DFT results

1. trigonal GeIn6N8Zn in P3m1: SevenNet-0 (machine-learned potential) ΔEf 0.02 eV atom⁻¹
2. Na2NiTiO4 in P2/m, +1.5% biaxial strain in the (100) plane, other dimensions held: HSE06 net magnetization 0.25 Bohr magnetons per atom